Calculations on (001)-oriented polar orthorhombic HfO2 (space group Pca2_1) between short-circuited tantalum-terminated TaN(111) electrodes (thickness: 8 cation planes, electrodes: TaN (B1) strained to the film, model: abrupt single-domain, P reference: cubic fluorite) with TASK on r2SCAN+rVV10 geometries (remark: the same calculation in r2SCAN+rVV10 missed its lab check; an electrode reconstructed; includes any change in the interface's bonding) yield an electron barrier with polarization pointing away from the electrode minus that with it pointing toward the electrode of -0.73 eV. Calculations on a Zn atom (with a share of the trapped electrons; neighbours O at 1.92, 2.09 and 2.09 Å; nearest metal Zn at 2.32 Å; 2.51 Å from the defect) at interstitial H (charge -1; as a hydroxyl; nearest metals Zn at 2.4 Å, Zn at 2.4 Å, Zn at 2.5 Å, Zn at 2.5 Å and Ga at 2.6 Å) in amorphous InGaZnO4 with a low mass density of 4.75 g cm⁻³ with HSE06 ΔSCF on r2SCAN geometries (remark: not checked against measurements; a learned potential made the glass; it may ionize in a larger cell; metals trap two of the electrons, and in HSE06 such forms are almost never as stable as charge +1; without the cell's charged background, about 0.2 eV higher per unit of positive charge) yield a ΔEB(Zn 2p) with respect to the pristine-film Zn average of -0.57 eV. Calculations on a Ni interstitial defect in 2H-MoS2 with HSE06 (remark: a lower state may be missing; a further charge may be stable; this method missed its lab check) yield a highest thermodynamically stable charge state of 1 e and a lower limit of the stable charge states of 0.00 e. Calculations on SiBrCl2/NbSi2(10-12) (Si-terminated) with rev-vdW-DF2 (remark: this method missed its lab check) yield a ΔE_form (ref. HCl(g), SiH4(g), HBr(g), H2(g)) of -3.42 eV. With HSE06 on r2SCAN geometries, we obtain for a Zn atom (bonded to 4 O; 3.37 Å from the defect) at an O vacancy (charge 0; the missing O was bonded to 1 Ga and 2 Zn; nearest metals Ga at 1.5 Å, Zn at 1.7 Å, Zn at 1.7 Å, Zn at 3.4 Å and Zn at 3.4 Å) in non-crystalline In–Ga–Zn oxide with [In]:[Ga]:[Zn] = 1:1:4 (remark: such values missed their lab check; a learned potential made the glass) a ⁶⁷Zn C_Q of -19.7 MHz. With LDA, we obtain for tetragonal (P42/nmc) HfO2 with Ti on 6.25% of the cation sites (clamped to the polar phase's (111) plane at 0% biaxial strain, in its own lowest orientation, one quasi-random Hf30Ti2O64 cell) (remark: not checked against measurements; the tetragonal cell is distorted, and is tetragonal only on average) an average ion-clamped dielectric constant ε∞ of 5.27. Calculations on an isolated pair of neutral N and Ba atoms (lowest electronic state found, spin-unrestricted) with scalar-relativistic r2SCAN yield a ⟨S²⟩ at 1.1 Å of 0.75, a ⟨S²⟩ at 1.2 Å of 0.75, a ⟨S²⟩ at 1.3 Å of 0.75, a ⟨S²⟩ at 1.4 Å of 0.75, a ⟨S²⟩ at 1.5 Å of 0.75 and a ⟨S²⟩ at 1.6 Å of 0.75. With r2SCAN ΔSCF on r2SCAN+rVV10 geometries, we obtain for a surface Al atom (bonded to 5 O, and to F of the adsorbate; 3.5 Å below the adsorbate-free surface's top heavy atom) beside reacted XeF2 (split into Xe (with no bond to the surface) and 2 × F (on Al)) on amorphous Al2O3 with 7.2 OH per nm² (coverage 0.90 per nm²) (remark: its lab check passed, but had no case like this; one small patch, and a learned potential made the glass; the surface is metastable, as it has a lower form; other products may be lower) an Al 2p3/2 CLS relative to the substrate component of -0.07 eV, an Al 2p3/2 core-level shift excluding final-state screening, relative to the same line of the substrate of -0.22 eV and a screening component of the substrate-referenced aluminum 2p3/2 binding-energy shift of 0.15 eV. Calculations on the reaction MoO(C2H5)Cl2* + H* → MoOCl2* + C2H6* on Mo(110) with r2SCAN+rVV10//rev-vdW-DF2 (remark: this method puts whole depositions too far uphill) yield a reaction energy at infinite separation of the adsorbed species of 0.67 eV. With transition-state theory on HSE06-D3(BJ)//r2SCAN+rVV10 with a ωB97M-V cluster correction, we obtain for the reaction F* + H* → HF(g) (recombinative desorption) at the two atoms of one dimer (Si-F and Si-H) on 2×1-reconstructed Si(001) with all other surface sites terminated by H (simulation cell of area 2.36 nm²) (remark: r2SCAN+rVV10 missed its lab check on barriers; the products lie above the transition state; the saddle may be that of another motion) a decadic logarithm of the unimolecular rate constant in s⁻¹ for barrier crossing at 400 °C of -8.5, a decadic logarithm of the unimolecular rate constant in s⁻¹ for barrier crossing at 600 °C of -3.3, a decadic logarithm of the unimolecular rate constant in s⁻¹ for barrier crossing at 800 °C of 0.0 and a decadic logarithm of the unimolecular rate constant in s⁻¹ for barrier crossing at 1000 °C of 2.2. With rev-vdW-DF2, we obtain for one platinum atom incorporated on the molybdenum sublattice of Mo3Si at 2.4 Å below the silicon-terminated (110) face a Pt height above the topmost atoms of the clean surface of -2.39 Å, a distance of Pt from the ideal lattice position of 0.08 Å, a distance from the platinum atom to its nearest silicon neighbor of 2.46 Å, a distance from the platinum atom to its nearest molybdenum neighbor of 2.60 Å, a Pt Bader charge of -1.17 e and a largest host-lattice atomic displacement u_max of 0.26 Å. With PBEsol + non-self-consistent spin-orbit coupling on rescaled r2SCAN geometries, we obtain for a free-standing 0.64 nm diameter [111] nanowire of RhSi (P213) (periodic Rh10Si10 cell of 20 atoms, current parallel to the wire, at 300 K) (remark: not checked against measurements) a conductance in the ballistic limit (Fermi energy shifted by -0.2 eV) of 2.89 G₀, a conductance in the ballistic limit (Fermi energy shifted by -0.1 eV) of 1.42 G₀, a conductance in the ballistic limit (Fermi energy shifted by +0.1 eV) of 1.46 G₀ and a conductance in the ballistic limit (Fermi energy shifted by +0.2 eV) of 0.641 G₀.